ωB97X-D3(BJ) run on reactant-complex minimum on the gas-phase potential energy surface for the oxidative addition MoCl4 + H2S → MoH(SH)Cl4, triplet finished: S–H distance (bond broken in the reaction) = 1.34 Å, bond order (Mayer) of the S–H bond broken on going from reactants to products = 0.95, Mo-S bond distance (bond that forms during the reaction) = 2.61 Å, Mayer bond order (MBO) of the Mo–S bond created during the reaction = 0.51, Mo-H bond distance (bond that forms during the reaction) = 3.13 Å, Mayer bond order (MBO) of the Mo–H bond created during the reaction = 0.00
PBEsol run on substitutional Ru (for Cu) at the Al-terminated θ-CuAl2 (001) ‖ TiN (001) coincidence-site interface, one solute atom per 0.72 nm², matched at 1:4 surface cells, rotated by 0°, TiN strained by 0.3% and 0.3% (remark: not checked against measurements; an idealized interface, with no sites tried inside the TiN) finished: minimum segregation energy over all sites, relative to a substitutional site in bulk CuAl2 (negative if bound) = -0.78 eV
LAK on r2SCAN geometries run on amorphous gallium-zinc oxide (1:1 Ga:Zn), O atom (bonded to 3 Ga; 3.64 Å from the defect) at interstitial H (charge -1; as a hydroxyl; nearest metals Zn at 2.5 Å, Ga at 2.5 Å, Zn at 2.5 Å, Ga at 2.6 Å and Ga at 3.0 Å) (remark: such values missed their lab check; a learned potential made the glass; metals trap two of the electrons; includes a lasting rearrangement of the glass) finished: nuclear quadrupole coupling constant C_Q of ¹⁷O = 4.97 MHz
RPBE//rev-vdW-DF2 run on reaction Zr(CH3)* + H* → Zr* + CH4* on Al-terminated D023-ZrAl3(110) (remark: this method puts whole depositions too far uphill) finished: energy of reaction with all species adsorbed separately = 0.13 eV
HSE06+D3(BJ) run on near-interface oxygen interstitial in a-HfO2/ML-MoS2, 3.7 Å into the amorphous HfO2 from interface 2, bonded to 1 Hf + 1 O at charge +1, bonded to 3 Hf at charge -2 (remark: one site in one model; shallow levels aren't counted; the defect moves or rebonds away from this site; its depth differs with its charge) finished: stable charge state with the Fermi level at the VBM of monolayer MoS2 = 0.00 e, most stable charge state for EF at the CBM of single-layer MoS2 = -2 e
harmonic transition-state theory on r2SCAN+rVV10//rev-vdW-DF2 run on the reaction CH3CH2OH* + Cl* → CH3CH2O* + HCl* on Ir(111) precovered with 7.8 Cl per nm², 1.03 nm² cell (remark: the same calculation in rev-vdW-DF2 missed its lab check on clean surfaces' barriers; the layer rearranges into a higher form than its reference, and a lower one may exist; the barrier may be too high, as the path starts above the reactants' lowest state; the search may have missed a lower arrangement of the layer) finished: lg(kf/s⁻¹) at 200 °C, site-normalised, unit coverages = -3.0, lg(kf/s⁻¹) at 300 °C, site-normalised, unit coverages = -0.2, lg(kf/s⁻¹) at 400 °C, site-normalised, unit coverages = 1.7, common logarithm of the rate constant of the back reaction in s⁻¹ per site, at 300 °C and unit coverages = 7.7
r2SCAN with semicore states run on amorphous 1:4:1 indium-gallium-zinc oxide, In atom (bonded to 5 O at 2.06 to 2.26 Å), defect-free, quenched sample 5 (remark: such values missed their lab check, which had only other elements; a learned potential made the glass) finished: ¹¹⁵In quadrupolar coupling constant C_Q = 363 MHz
PBEsol on HSE06 geometries run on wurtzite GaN [P63mc], As on N's site next to As on N's site, charge +1, spin 1/2, about Cs symmetry, nucleus: N with 4 Ga at 1.92 to 1.96 Å, 3.32 Å from the atom with the most spin, mean of 2 alike finished: isotropic ¹⁴N hfcc = 9.30 MHz, ¹⁴N dipolar HFCC A_dip (A∥ = A_iso + 2A_dip) = 2.96 MHz, e²Qq/h (¹⁴N) = 0.31 MHz, atomic spin population (Voronoi partitioning) = 0.061 electrons